Relaxed structures from a DFT study of a Si vacancy near the interface of nitrided SiO2 on the polar faces of 4H-SiC

They can include metastable forms and reference structures, such as a clean host or a free molecule. Learned potentials proposed many of the starting structures, and made any amorphous part.

A periodic cell (C83H3N13O62Si121, charge +2), relaxed in r2SCAN:
282
Lattice="11.0972 0 0 -0.4268 11.089 0 -0.4669 -0.38 26.8402" pbc="T T T"
C 7.985 0.706 0.547
C 2.026 2.065 0.717
C 3.285 7.288 0.693
C 0.207 7.953 0.678
C 10.129 2.944 0.796
C 6.343 6.518 0.751
N 5.003 1.384 0.925
C 1.215 5.064 0.867
N 8.372 8.793 0.886
N 5.403 9.573 0.867
N 2.448 10.257 0.946
N 10.542 10.978 0.899
N 7.093 3.613 0.972
N 4.191 4.29 0.977
N 9.249 5.831 1.007
Si 7.101 10.014 1.245
Si 9.727 1.142 1.301
Si 6.679 1.909 1.343
Si 5.027 7.857 1.267
Si 1.993 8.556 1.318
Si 10.044 9.295 1.282
Si 1.575 0.331 1.353
Si 3.755 2.595 1.356
Si 0.763 3.337 1.419
Si 8.775 4.142 1.42
Si 5.84 4.783 1.429
Si 2.943 5.52 1.424
Si 8.047 7.083 1.396
Si 4.137 10.765 1.353
Si -0.16 6.256 1.457
C 9.68 1.142 3.213
C 6.706 1.866 3.242
C 4.991 7.78 3.195
C 1.99 8.504 3.225
C 10.122 9.246 3.207
C 7.125 10.036 3.184
C 4.14 10.741 3.248
C 1.574 0.386 3.25
C 3.71 2.6 3.261
C 0.742 3.342 3.293
C 8.827 4.097 3.297
C 5.852 4.837 3.303
C 2.879 5.57 3.298
C -0.123 6.296 3.316
C 7.976 7.066 3.278
Si 6.695 8.306 3.849
Si 3.708 9.013 3.849
Si 8.833 10.495 3.832
Si 6.274 0.149 3.866
Si 3.285 0.879 3.879
Si 0.295 1.614 3.872
Si 8.402 2.363 3.877
Si 5.423 3.099 3.891
Si 2.45 3.837 3.905
Si 10.542 4.569 3.91
Si 7.552 5.338 3.912
Si 4.58 6.072 3.897
Si 1.587 6.794 3.896
Si 9.685 7.546 3.893
Si 0.719 9.746 3.857
C 6.273 0.15 5.779
C 3.287 0.885 5.785
C 0.294 1.619 5.774
C 8.405 2.364 5.781
C 5.427 3.107 5.791
C 2.441 3.846 5.8
C 10.541 4.579 5.8
C 7.55 5.337 5.805
C 4.574 6.076 5.796
C 1.581 6.8 5.797
C 9.681 7.546 5.791
C 6.688 8.294 5.772
C 3.707 9.015 5.77
C 0.722 9.746 5.767
C 8.83 10.491 5.75
Si 1.576 0.383 6.369
Si 9.681 1.124 6.372
Si 6.701 1.873 6.402
Si 3.723 2.614 6.396
Si 0.728 3.348 6.39
Si 8.825 4.097 6.393
Si 5.845 4.838 6.413
Si 2.87 5.576 6.404
Si -0.136 6.312 6.392
Si 7.97 7.062 6.406
Si 4.988 7.796 6.407
Si 2.004 8.523 6.395
Si 10.11 9.268 6.383
Si 7.123 10.01 6.39
Si 4.14 10.741 6.39
C 1.578 0.381 8.266
C 9.678 1.123 8.265
C 6.699 1.88 8.306
C 3.726 2.622 8.291
C 0.725 3.352 8.289
C 8.816 4.105 8.279
C 5.838 4.842 8.32
C 2.869 5.58 8.303
C -0.143 6.318 8.284
C 7.97 7.062 8.319
C 4.983 7.794 8.321
C 1.999 8.525 8.313
C 10.111 9.274 8.296
C 7.121 10.01 8.303
C 4.14 10.743 8.303
Si -0.131 -0.086 8.883
Si 7.976 0.647 8.92
Si 4.991 1.385 8.923
Si 2.025 2.1 8.855
Si 10.08 2.856 8.852
Si 7.119 3.612 8.929
Si 4.136 4.346 8.945
Si 1.155 5.108 8.88
Si 9.254 5.82 8.922
Si 3.279 7.298 8.946
Si 0.283 8.03 8.909
Si 8.405 8.789 8.921
Si 5.417 9.51 8.939
Si 2.433 10.252 8.901
Si 6.261 6.566 8.951
C 2.031 2.086 10.74
C 10.071 2.854 10.714
C -0.122 -0.078 10.816
C 7.979 0.654 10.832
C 4.981 1.386 10.832
C 7.12 3.621 10.836
C 1.153 5.115 10.756
C 9.255 5.82 10.838
C 0.269 8.024 10.841
C 8.416 8.803 10.846
C 2.425 10.249 10.834
C 4.128 4.351 10.874
C 6.26 6.576 10.87
C 3.26 7.299 10.897
C 5.414 9.504 10.859
Si 0.711 3.348 11.141
Si 1.583 0.398 11.35
Si 9.691 1.168 11.415
Si 6.689 1.897 11.436
Si 3.692 2.615 11.45
Si 8.844 4.083 11.434
Si 1.956 8.534 11.412
Si 10.129 9.294 11.393
Si 4.146 10.748 11.442
Si 5.85 4.846 11.494
Si 2.823 5.56 11.502
Si -0.137 6.275 11.472
Si 7.985 7.073 11.451
Si 4.97 7.784 11.524
Si 7.122 10.025 11.461
C 0.728 3.3 12.874
C 9.722 1.186 13.329
C 6.668 1.901 13.309
C 8.024 7.128 13.322
C 4.13 10.729 13.343
N 1.559 0.196 13.414
C 3.619 2.586 13.367
C 8.88 4.067 13.365
C 5.881 4.861 13.418
C -0.141 6.236 13.429
C 1.764 8.714 13.387
C 10.359 9.409 13.419
C 7.152 10.028 13.355
C 2.788 5.552 13.452
C 4.899 7.774 13.472
C 0.709 9.761 13.53
Si 0.294 1.844 13.896
Si 8.377 2.383 13.941
Si 2.189 3.743 13.907
Si -0.406 4.364 13.905
Si 7.663 5.378 13.944
Si 6.269 0.181 13.957
Si 3.325 0.845 13.996
Si 5.401 3.136 14.01
Si 9.754 7.614 13.98
Si 6.688 8.305 14.007
Si 3.592 9.061 13.962
Si 8.856 10.594 13.985
Si 4.521 5.989 14.099
Si 1.489 6.754 14.125
C 0.73 3.239 15.212
O 7.973 5.538 15.54
H 6.724 8.298 15.487
O 3.581 0.94 15.611
O 8.364 2.204 15.572
O 3.234 9.037 15.554
O 8.561 10.775 15.599
N 6.277 0.415 15.691
O 4.5 5.676 15.726
N 9.66 7.828 15.685
N 5.323 3.097 15.757
N 1.548 6.786 15.889
Si 7.903 0.768 16.221
Si 5.014 1.455 16.301
H 0.702 3.185 16.299
Si 1.997 8.415 16.428
Si 9.015 6.385 16.454
O 10.324 5.394 16.692
Si 4.995 4.498 16.767
Si -0.385 8.72 16.803
Si 0.579 6.15 17.249
O 6.145 5.183 17.683
O 8.195 6.869 17.724
O 7.886 0.876 17.79
O 10.018 9.763 17.805
O 4.866 1.492 17.903
O 3.919 3.921 17.866
O -0.055 7.521 17.867
O 2.652 8.279 17.878
Si 6.876 6.366 18.523
O 1.183 5.544 18.635
O 5.907 7.652 18.715
Si 3.992 2.571 18.787
O 0.23 0.738 18.991
O 2.518 1.957 18.992
Si 7.613 0.324 19.288
O 5.975 10.331 19.303
O 1.986 10.36 19.263
Si 10.048 10.467 19.268
Si 2.459 8.809 19.395
Si 1.73 0.713 19.62
O 8.532 10.649 19.693
Si 5.513 8.831 19.767
O 7.474 5.788 19.894
O 10.165 6.148 20.124
Si 0.701 6.305 20.057
O 1.429 7.779 20.113
O 3.924 8.803 20.056
O 7.473 1.653 20.178
O 4.654 2.775 20.226
O -0.366 9.797 20.608
Si 8.816 5.474 20.752
O 8.932 3.849 20.85
O 6.25 8.457 21.142
O 1.548 0.77 21.236
Si 7.94 2.67 21.364
O 1.224 5.593 21.411
Si 5.139 2.593 21.761
O 6.564 3.352 21.902
Si 0.247 10.633 21.887
O 5.437 1.048 22.163
O 8.571 6.095 22.209
O 7.648 10.416 22.157
O 8.675 1.829 22.536
Si 6.646 9.202 22.507
O 10.563 0.064 22.797
O 3.99 3.113 22.753
O 1.256 9.826 22.86
Si 9.001 0.318 23.027
Si 1.312 5.757 23.017
O 5.354 9.797 23.264
O 2.363 6.906 23.447
O 7.375 8.145 23.436
Si 5.288 0.213 23.544
Si 7.74 6.586 23.485
O 1.842 4.357 23.592
O 6.401 5.691 23.659
O -0.088 6.119 23.727
O 3.727 0.178 23.876
Si 3.203 3.642 24.054
Si 2.047 10.317 24.198
O 8.63 -0.007 24.586
O 4.601 7.298 24.712
O 6.141 0.863 24.783
O 4.224 4.653 24.796
Si 5.312 5.843 24.831
O 8.641 6.509 24.804
Si 3.004 7.497 24.8
O 2.588 9.028 24.984
O 1.516 0.11 25.149
O 2.673 2.502 25.075
Si 10.135 6.042 25.087
O -0.046 2.145 25.207
O 8.276 2.361 25.347
Si 7.603 0.862 25.51
O 10 4.462 25.465
Si 1.432 1.64 25.678
Si 9.743 2.904 25.812
O 2.532 6.664 26.123
O -0.286 7.144 26.113
O 6.152 5.852 26.209
H 0.796 4.689 26.617

A periodic cell (C83H3N13O62Si121, charge +1, net moment 1 μB), relaxed in r2SCAN:
282
Lattice="11.0972 0 0 -0.4268 11.089 0 -0.4669 -0.38 26.8402" pbc="T T T"
C 7.981 0.675 0.55
C 2.023 2.035 0.709
C 3.278 7.267 0.705
C 0.199 7.92 0.69
C 10.124 2.916 0.802
C 6.336 6.488 0.76
N 4.998 1.348 0.935
C 1.208 5.03 0.869
N 8.367 8.756 0.897
N 5.399 9.538 0.877
N 2.442 10.22 0.948
N 10.536 10.942 0.903
N 7.088 3.577 0.982
N 4.187 4.254 0.98
N 9.24 5.793 1.018
Si 9.723 1.108 1.312
Si 5.021 7.824 1.285
Si 1.985 8.523 1.342
Si 10.039 9.259 1.301
Si 7.097 9.978 1.259
Si 1.57 0.298 1.358
Si 6.675 1.872 1.359
Si 3.751 2.559 1.368
Si 0.759 3.303 1.43
Si 8.769 4.105 1.441
Si 5.835 4.747 1.44
Si 2.938 5.486 1.428
Si 8.041 7.046 1.413
Si 4.131 10.729 1.368
Si -0.167 6.219 1.469
C 9.677 1.1 3.222
C 4.986 7.739 3.206
C 1.983 8.466 3.24
C 10.118 9.206 3.219
C 7.122 9.996 3.195
C 1.569 0.347 3.256
C 6.703 1.823 3.254
C 3.704 2.558 3.269
C 0.739 3.299 3.301
C 8.824 4.052 3.311
C 5.848 4.794 3.311
C 2.874 5.53 3.301
C -0.127 6.253 3.325
C 7.973 7.023 3.291
C 4.133 10.701 3.259
Si 6.268 0.106 3.883
Si 3.276 0.835 3.899
Si 0.292 1.57 3.892
Si 8.401 2.316 3.899
Si 5.418 3.054 3.905
Si 2.446 3.795 3.92
Si 10.541 4.525 3.929
Si 7.549 5.292 3.929
Si 4.575 6.029 3.91
Si 1.584 6.752 3.911
Si 9.683 7.503 3.911
Si 6.691 8.264 3.865
Si 3.703 8.972 3.866
Si 0.713 9.707 3.878
Si 8.83 10.453 3.852
C 6.267 0.1 5.789
C 3.276 0.834 5.803
C 0.29 1.566 5.792
C 8.407 2.307 5.801
C 5.421 3.051 5.801
C 2.438 3.796 5.811
C 10.543 4.527 5.814
C 7.55 5.281 5.814
C 4.571 6.025 5.803
C 1.581 6.752 5.806
C 9.682 7.496 5.803
C 6.686 8.244 5.78
C 3.704 8.967 5.778
C 0.717 9.698 5.782
C 8.829 10.44 5.767
Si 1.565 0.329 6.412
Si 9.685 1.064 6.411
Si 6.699 1.819 6.423
Si 3.715 2.56 6.421
Si 0.728 3.291 6.419
Si 8.828 4.04 6.414
Si 5.842 4.781 6.422
Si 2.868 5.525 6.422
Si -0.133 6.262 6.413
Si 7.97 7.008 6.417
Si 4.984 7.747 6.419
Si 2.001 8.475 6.417
Si 10.11 9.217 6.414
Si 7.119 9.961 6.407
Si 4.133 10.692 6.413
C 1.562 0.314 8.309
C 9.687 1.05 8.309
C 6.7 1.821 8.321
C 3.715 2.559 8.31
C 0.728 3.284 8.31
C 8.825 4.04 8.295
C 5.835 4.775 8.316
C 2.868 5.523 8.312
C -0.134 6.26 8.297
C 7.97 7 8.314
C 4.979 7.741 8.32
C 2.001 8.475 8.321
C 10.11 9.207 8.319
C 7.119 9.958 8.309
C 4.134 10.691 8.317
Si 4.99 1.331 8.944
Si 2.019 2.023 8.912
Si 10.088 2.786 8.892
Si 7.124 3.554 8.941
Si 1.156 5.038 8.901
Si 9.262 5.761 8.928
Si 6.256 6.501 8.932
Si 0.294 7.974 8.943
Si 8.398 8.729 8.933
Si 5.415 9.46 8.947
Si 2.427 10.197 8.947
Si 7.979 0.588 8.952
Si 4.132 4.284 8.956
Si 3.272 7.245 8.963
Si -0.561 10.91 8.979
C 4.988 1.341 10.847
C 2.023 1.988 10.792
C 10.081 2.773 10.753
C 7.132 3.567 10.841
C 1.161 5.029 10.77
C 9.269 5.764 10.832
C 6.246 6.497 10.825
C 8.378 8.729 10.825
C 7.981 0.598 10.863
C 4.128 4.286 10.876
C 3.256 7.248 10.895
C 0.303 7.952 10.854
C 5.411 9.456 10.858
C 2.433 10.199 10.859
C -0.566 10.872 10.955
Si 0.724 3.262 11.195
Si 8.862 4.03 11.442
Si 7.954 7.002 11.398
Si 1.577 0.291 11.534
Si 9.697 1.082 11.496
Si 6.694 1.849 11.456
Si 3.684 2.555 11.477
Si 5.85 4.785 11.483
Si 2.83 5.506 11.499
Si -0.106 6.215 11.472
Si 4.979 7.72 11.475
Si 1.976 8.508 11.489
Si 10.075 9.088 11.541
Si 7.115 9.97 11.478
Si 4.146 10.707 11.459
C 0.735 3.236 12.93
C 7.98 7.068 13.248
C 6.677 1.888 13.329
C 9.71 1.157 13.41
C 3.652 2.577 13.397
C 8.901 4.056 13.365
C 5.895 4.826 13.406
C 2.805 5.515 13.438
C -0.112 6.24 13.419
C 4.962 7.704 13.385
C 1.904 8.658 13.442
C 7.089 10.003 13.383
C 4.149 10.72 13.361
C 1.588 0.154 13.586
Si 9.707 7.672 13.706
Si 2.198 3.723 13.932
Si -0.378 4.352 13.925
Si 7.672 5.358 13.913
Si 3.762 9.002 13.92
Si 6.247 0.184 13.986
Si 3.34 0.85 14.049
Si 0.345 1.768 14.008
Si 8.385 2.385 13.954
Si 5.407 3.126 14.017
Si 6.696 8.248 13.966
Si 4.541 5.962 14.055
Si 1.55 6.764 14.094
Si 8.722 10.598 14.111
C 1.207 9.814 14.166
C 0.723 3.293 15.257
N 9.602 8.015 15.444
H 6.705 8.197 15.445
O 8.001 5.601 15.501
O 3.637 8.897 15.54
N 0.942 9.536 15.518
O 8.317 2.301 15.593
N 6.221 0.478 15.723
O 3.575 0.963 15.673
O 4.532 5.729 15.696
O 8.394 10.845 15.714
N 5.314 3.144 15.777
N 1.688 6.842 15.853
Si 2.254 8.448 16.238
Si 7.803 0.903 16.268
Si 4.976 1.516 16.338
H 0.705 3.303 16.347
Si 9.01 6.577 16.304
Si -0.505 9.017 16.47
O 10.344 5.668 16.642
Si 5.038 4.575 16.747
Si 0.604 6.421 17.149
O 0.085 7.926 17.533
O 6.207 5.301 17.614
O 8.212 7.079 17.596
O 10.07 10.039 17.598
O 7.757 1.104 17.831
O 2.579 8.627 17.774
O 4.82 1.577 17.946
O 3.993 4.055 17.908
Si 6.931 6.506 18.421
O 1.136 5.841 18.573
O 5.944 7.771 18.664
Si 4.028 2.707 18.827
O 0.264 0.917 18.927
O 2.525 2.19 19.101
Si 10.081 10.633 19.117
Si 7.612 0.445 19.294
Si 2.45 9.024 19.331
O 5.988 10.438 19.338
O 2.055 10.594 19.34
Si 1.724 0.919 19.647
O 8.558 10.754 19.552
Si 5.52 8.922 19.73
O 7.543 5.908 19.781
Si 0.697 6.513 20.027
O 1.41 7.989 20.036
O 3.923 8.886 19.96
O 10.165 6.335 20.105
O 7.527 1.738 20.244
O 4.744 2.885 20.25
O -0.358 9.942 20.472
Si 8.83 5.601 20.707
O 8.964 3.974 20.854
O 6.217 8.511 21.121
O 1.443 0.94 21.251
Si 8.005 2.774 21.398
O 1.232 5.78 21.366
Si 5.206 2.669 21.784
Si 0.219 10.712 21.813
O 6.628 3.433 21.964
O 7.607 10.507 22.098
O 5.496 1.119 22.171
O 8.529 6.206 22.161
O 8.757 1.907 22.547
Si 6.632 9.272 22.473
O 10.528 0.015 22.774
O 4.043 3.15 22.776
O 1.269 9.905 22.755
Si 8.986 0.363 23.002
Si 1.313 5.818 22.983
O 5.339 9.848 23.244
O 7.383 8.235 23.414
Si 5.287 0.267 23.534
O 1.859 4.389 23.469
Si 7.723 6.668 23.462
O 2.361 6.947 23.463
O 6.374 5.788 23.648
O -0.092 6.116 23.717
O 3.716 0.244 23.815
Si 3.194 3.692 24.03
Si 2.037 10.373 24.119
O 8.593 0.01 24.549
O 6.116 0.88 24.806
O 4.184 4.729 24.783
Si 5.296 5.899 24.838
O 8.639 6.543 24.766
O 4.591 7.36 24.756
Si 2.99 7.553 24.813
O 2.572 9.091 24.92
O 1.508 0.152 25.082
O 2.633 2.571 25.058
Si 10.12 6.044 25.076
O -0.061 2.163 25.207
O 8.259 2.357 25.361
Si 7.587 0.857 25.519
O 9.961 4.466 25.457
Si 1.423 1.662 25.666
Si 9.724 2.906 25.823
O 2.498 6.723 26.128
O -0.303 7.127 26.118
O 6.142 5.848 26.209
H 0.781 4.657 26.618

A periodic cell (C83H3N13O62Si121), relaxed in r2SCAN:
282
Lattice="11.0972 0 0 -0.4268 11.089 0 -0.4669 -0.38 26.8402" pbc="T T T"
C 7.991 0.698 0.547
C 2.032 2.058 0.711
C 3.294 7.292 0.702
C 0.215 7.944 0.694
C 10.133 2.94 0.799
C 6.346 6.511 0.764
N 5.012 1.372 0.93
C 1.221 5.055 0.865
N 8.383 8.78 0.895
N 5.415 9.56 0.874
N 2.458 10.245 0.945
N 10.55 10.966 0.901
N 7.103 3.603 0.98
N 4.202 4.28 0.976
N 9.257 5.819 1.015
Si 9.735 1.131 1.31
Si 5.036 7.849 1.291
Si 2.001 8.547 1.343
Si 10.054 9.284 1.305
Si 7.113 10.002 1.261
Si 1.584 0.321 1.362
Si 6.688 1.897 1.359
Si 3.765 2.584 1.365
Si 0.769 3.33 1.428
Si 8.784 4.131 1.443
Si 5.85 4.771 1.444
Si 2.952 5.512 1.427
Si 8.057 7.071 1.413
Si 4.148 10.752 1.368
Si -0.151 6.245 1.473
C 9.693 1.125 3.218
C 6.721 1.848 3.25
C 5.005 7.764 3.207
C 2.002 8.49 3.239
C 10.137 9.231 3.219
C 7.141 10.02 3.193
C 1.588 0.371 3.253
C 3.722 2.583 3.262
C 0.754 3.328 3.296
C 8.842 4.081 3.31
C 5.866 4.819 3.31
C 2.892 5.556 3.296
C -0.108 6.28 3.325
C 7.992 7.048 3.288
C 4.153 10.725 3.255
Si 6.289 0.13 3.885
Si 3.297 0.861 3.895
Si 0.31 1.597 3.889
Si 8.419 2.344 3.897
Si 5.436 3.079 3.905
Si 2.463 3.82 3.916
Si 10.559 4.555 3.935
Si 7.567 5.32 3.932
Si 4.593 6.053 3.911
Si 1.602 6.778 3.916
Si 9.703 7.53 3.917
Si 6.712 8.288 3.868
Si 3.722 8.997 3.871
Si 0.733 9.731 3.882
Si 8.851 10.477 3.855
C 6.294 0.124 5.786
C 3.303 0.86 5.79
C 0.312 1.597 5.782
C 8.427 2.34 5.79
C 5.443 3.078 5.794
C 2.458 3.82 5.8
C 10.565 4.562 5.818
C 7.57 5.313 5.814
C 4.592 6.048 5.798
C 1.603 6.779 5.807
C 9.706 7.524 5.806
C 6.711 8.269 5.777
C 3.727 8.991 5.778
C 0.742 9.723 5.781
C 8.856 10.465 5.767
Si 1.593 0.359 6.401
Si 9.704 1.097 6.402
Si 6.722 1.846 6.418
Si 3.736 2.586 6.416
Si 0.75 3.322 6.419
Si 8.848 4.073 6.417
Si 5.863 4.808 6.426
Si 2.888 5.546 6.421
Si -0.108 6.298 6.434
Si 7.996 7.039 6.428
Si 5.01 7.769 6.42
Si 2.024 8.5 6.43
Si 10.139 9.241 6.43
Si 7.147 9.983 6.414
Si 4.158 10.716 6.413
C 1.595 0.349 8.278
C 9.704 1.089 8.283
C 6.725 1.848 8.307
C 3.739 2.584 8.296
C 0.751 3.318 8.305
C 8.846 4.078 8.29
C 5.859 4.8 8.315
C 2.89 5.538 8.299
C -0.105 6.306 8.322
C 8.004 7.033 8.323
C 5.014 7.758 8.309
C 2.035 8.498 8.328
C 10.151 9.237 8.335
C 7.152 9.975 8.311
C 4.162 10.714 8.307
Si -0.101 -0.122 8.944
Si 8 0.612 8.94
Si 5.014 1.357 8.932
Si 2.043 2.052 8.907
Si 10.107 2.822 8.879
Si 7.147 3.578 8.941
Si 1.18 5.074 8.913
Si 9.291 5.795 8.947
Si 6.294 6.525 8.942
Si 5.44 9.476 8.944
Si 2.448 10.227 8.948
Si 4.154 4.304 8.958
Si 3.309 7.253 8.955
Si 0.346 8.018 9.011
Si 8.443 8.757 8.964
C 10.092 2.816 10.73
C -0.106 -0.115 10.848
C 7.995 0.613 10.84
C 5.013 1.368 10.818
C 2.039 2.025 10.781
C 7.154 3.581 10.837
C 1.175 5.074 10.781
C 9.301 5.793 10.848
C 6.309 6.509 10.83
C 3.326 7.213 10.841
C 5.432 9.46 10.843
C 2.452 10.243 10.837
C 4.15 4.289 10.874
C 8.459 8.762 10.872
C 0.386 8.025 10.972
Si 0.736 3.301 11.182
Si 9.71 1.125 11.448
Si 6.708 1.859 11.447
Si 8.877 4.053 11.447
Si 8.01 7.027 11.445
Si 4.163 10.742 11.432
Si 1.58 0.325 11.529
Si 3.698 2.556 11.481
Si 5.87 4.793 11.482
Si 2.857 5.51 11.498
Si -0.094 6.269 11.518
Si 5.021 7.704 11.468
Si 10.179 9.274 11.529
Si 7.134 9.976 11.465
Si 2.188 8.519 11.598
C 0.718 3.263 12.911
C 6.667 1.86 13.319
C 7.989 7.048 13.305
C 4.143 10.718 13.302
C 9.696 1.153 13.35
C 3.629 2.513 13.4
C 8.884 4.029 13.367
C 5.88 4.791 13.399
C 2.817 5.453 13.449
C 4.963 7.672 13.381
C 7.096 9.982 13.356
C -0.166 6.21 13.463
C 10.199 9.374 13.476
C 1.479 0.164 13.613
Si 3.589 8.945 13.56
Si 8.377 2.346 13.931
Si 2.191 3.673 13.925
Si -0.398 4.334 13.93
Si 7.641 5.309 13.925
Si 6.231 0.137 13.954
Si 0.319 1.777 13.952
Si 5.384 3.078 14.001
Si 9.671 7.586 13.962
Si 6.664 8.239 13.975
Si 8.774 10.552 13.967
Si 3.271 0.751 14.056
Si 4.54 5.942 14.057
Si 1.511 6.641 14.106
C 0.347 9.912 14.187
O 3.108 8.983 15.118
C 0.699 3.264 15.237
O 7.897 5.421 15.549
H 6.653 8.227 15.456
O 8.363 2.187 15.572
N 0.467 9.563 15.606
O 8.531 10.735 15.605
N 6.275 0.393 15.707
O 3.616 0.889 15.669
O 4.546 5.679 15.705
N 9.38 7.781 15.656
N 5.331 3.079 15.766
N 1.541 6.877 15.84
Si 1.899 8.592 16.086
Si 7.892 0.757 16.207
Si 5.02 1.438 16.317
H 0.678 3.25 16.326
Si 8.926 6.312 16.418
Si 10.289 8.866 16.63
Si 4.999 4.49 16.739
O 10.326 5.49 16.683
Si 0.537 6.357 17.157
O -0.008 7.83 17.623
O 2.443 8.817 17.581
O 6.114 5.162 17.728
O 7.901 0.899 17.782
O 3.901 3.95 17.845
O 8.231 6.736 17.778
O 9.618 9.726 17.834
O 4.853 1.515 17.934
Si 6.872 6.335 18.537
O 1.101 5.752 18.567
O 6.006 7.693 18.668
O 0.296 0.633 18.756
Si 3.97 2.615 18.773
O 2.465 2.077 19.006
Si 2.43 8.979 19.188
Si 9.982 10.504 19.203
Si 7.616 0.431 19.291
O 6.055 10.356 19.321
O 2.118 10.536 19.469
Si 1.684 0.808 19.583
O 3.921 8.766 19.741
Si 5.519 8.855 19.684
O 9.021 -0.122 19.83
O 1.421 7.93 19.924
O 7.417 5.817 19.96
Si 0.663 6.476 19.99
O 7.37 1.787 20.13
O 10.123 6.278 20.11
O 4.622 2.825 20.229
O -0.394 9.821 20.526
Si 8.804 5.545 20.755
O 8.938 3.915 20.863
O 6.075 8.47 21.147
O 1.287 0.934 21.164
Si 7.916 2.737 21.338
O 1.2 5.801 21.364
Si 5.137 2.637 21.747
Si 0.163 10.689 21.81
O 6.552 3.418 21.913
O 7.523 10.429 22.123
O 5.456 1.096 22.163
O 8.575 6.147 22.226
O 8.643 1.831 22.473
Si 6.53 9.215 22.492
O 10.465 -0.021 22.77
O 3.996 3.131 22.761
O 1.254 9.951 22.761
Si 8.916 0.311 22.973
Si 1.296 5.837 22.976
O 5.272 9.833 23.29
O 7.297 8.169 23.408
Si 5.261 0.273 23.546
O 1.838 4.406 23.465
Si 7.718 6.626 23.489
O 2.351 6.96 23.452
O 6.393 5.712 23.675
O -0.096 6.144 23.73
O 3.692 0.283 23.843
Si 3.169 3.694 24.017
Si 2.023 10.394 24.128
O 8.561 0.002 24.54
O 4.597 7.344 24.706
O 6.107 0.9 24.799
O 4.17 4.718 24.772
Si 5.289 5.879 24.835
O 8.637 6.578 24.8
Si 3 7.564 24.795
O 2.582 9.103 24.901
O 1.492 0.154 25.106
O 2.614 2.581 25.054
Si 10.12 6.066 25.089
O -0.064 2.175 25.205
O 8.266 2.364 25.346
Si 7.581 0.87 25.512
O 9.959 4.482 25.45
Si 1.414 1.671 25.674
Si 9.724 2.921 25.82
O 2.524 6.745 26.122
O -0.286 7.145 26.123
O 6.125 5.858 26.212
H 0.792 4.684 26.614
